| Compound | Symmetry | System | Theory | Remark | Result |
|---|---|---|---|---|---|
| MoReS2Se2 | - | two-dimensional (2D) nanosheet, -0.75% in-plane biaxial strain | PBE+SOC | doubtful | electron work function 4.04 eV |
| ordered MoS0.5SeTe0.5 | No. 11 | - | PET-OMAD-S+D3(BJ) (machine-learned potential) | - | average volume per atom 19.3 Å^3/atom |
| KPb2PCl2 | No. 187 | under an applied pressure of 4 GPa | PBE+D3(BJ) | - | wavenumber of the lowest-lying optical phonon at the Brillouin zone centre (negative if imaginary) 52.70 cm⁻¹ |
| NbHf3O8 | No. 10 | +1% axial strain in the [010] direction | MACE-MPA-0 (machine-learned potential) | - | E_strain 1.037 meV/atom; uniaxial stress σ (positive in tension) 2.627 GPa |
| Hg2PI | R3m | +2.4% uniaxial strain along [11-20], other dimensions held | PBE+D3(BJ) | - | mean nearest-neighbour distance 2.616 Å; d_min(Hg–first shell) 2.445 Å; longest center-to-vertex distance in the Hg coordination polyhedron 2.568 Å |
| GeC3O8 | No. 5 | - | HSE06@PBE | - | computed band gap 6.50 eV |
| Cu4TiS4 | No. 121 | - | DFT-PBE | - | electron effective mass 0.80 m0 |
| PdTe2 | P-3m1 | at 3 GPa | optB88-vdW | - | average DOS within approximately ±0.2 eV of the Fermi level 0.525 states/eV per atom |